Simulation summary

Ag substituting for Ta in TaMoN (space group P4/nmm) (1 in 8) was studied in HISS, where its electronic DOS in a window of about ±0.4 eV centered on the Fermi energy equals 0.207 states/eV per atom. TiRh2Si (space group I4/mmm, No. 139) was studied in DFT-r2SCAN, where its heat of formation equals -0.95 eV/atom.